Calculated properties

Compound & Symmetry & Case & Functional & Remark & Result \\
\hline
Cr$_{3}$GeC & Cmcm & gallium-for-germanium substitution (Ga$_\text{Ge}$), substituted fraction x = 1/6 & HSEsol & doubtful & total spin magnetic moment of the cell 22.21 μB \\
BaAgAl$_{3}$ & I4mm & neutral barium vacancy defect (Vac$_\text{Ba}$), 25-site supercell, all Δμ = 0 relative to the elemental phases & SevenNet-0 (machine-learned potential) & - & E$_{form}$ 2.6 eV \\
Y4SiGeS2 & I-4m2 & (100) surface, 11.3 Å film & DFT (r2SCAN) & - & DOS near E$_{F}$ (about ±0.2 eV) 0.168 states/eV per atom \\
Hg3ZnTe4 & R3m & (11-20) surface, 4.5 Å film & DFT (r2SCAN) & - & mean NN distance 2.694 Å; geometric slab thickness excluding atomic radii 2.907 Å; closest atom–atom distance 2.569 Å \\